We ran HSE06@PBE on NbNaS₂ (space group P6₃/mmc, no. 194) and found that its calculated largest energy gap near the Fermi level is 1.018 eV and its calculated energy gap between occupied and unoccupied states is 1.018 eV.
When an Y-on-Mg substitution (Y_Mg) in ordered Mg₀.₅Zn₀.₅O (space group Pmc2₁, no. 26) (1/8 substitution) is calculated with vdW-DF-C09 (remark: doubtful: it includes the strain energy of another functional's geometry), the substitution energy E_sub is -0.8 eV.
When the (001) surface of lautite (CuAsS) (space group Pnma) (8.1 Å film) is calculated with GGA-PBEsol, the specific surface energy is 1.1 J/m^2.
We ran r²SCAN on Cu₃Pt (space group P2/m, no. 10) and found that its calculated bandgap energy is 0.0 eV. As measured, Cu3Pt (disordered fcc (A1), Fm-3m) has a band gap of 0 eV (metallic, no gap).
When a neutral Hf vacancy (V_Hf) in TaHfC₂ (space group R3̄m, no. 166) (28-atom supercell, elemental reference states) is calculated with PET-OMAD-S (machine-learned potential), the E_form is 6.6 eV.
When a (010) film of NiSi (about 8 Å thick) is calculated with GGA-PBEsol, the near-Fermi-level density of states (DOS, window half-width ≈ 0.2 eV) is 0.298 states/eV per atom.
We ran PBE+D3(BJ) on a two-dimensional (2D) nanosheet of zirconium disulfide (space group P3̄m1, no. 164) (N = 5 layers) and found that its mean nearest-neighbor separation is 2.558 Å, its distance between the outermost atomic planes is 25.81 Å and its mean layer spacing is 5.722 Å.
When the (101̄0) ordered Sn₀.₅Ge₀.₅ surface (space group P6₃mc, no. 186) (H-terminated 7.4 Å slab) is calculated with DFT-LDA, the surface energy referenced to the bulk and molecular H₂ is 0.339 J/m^2.
When a two-dimensional (2D) nanosheet of AlGaO₃ (space group R3m, no. 160) (1-layer) is calculated with rev-vdW-DF2 (remark: doubtful), the ionization potential is 8.6 eV.
When the (11-20) surface of Cr2SbTe (space group P-6m2) (6.0 Å film) is calculated with DFT-LDA (remark: doubtful: it includes the strain energy of another functional's geometry), the specific surface energy is 1.1 J/m^2.
We ran GGA-PBE on Pb₃Ta₃Se₄S₂ (space group P321, no. 150) and found that its enthalpy of formation is -0.8 eV per atom.
We ran r²SCAN+rVV10 on HfTi2Nb2C2N3 (space group Imm2) and found that its near-Fermi-level density of states (DOS, window half-width ≈ 0.4 eV) is 0.382 states/eV per atom.